Computed values

[HSEsol] W2IrRh, (110) film, about 8 Å thick, with Cu for the outermost Rh: work function φ = 4.58 eV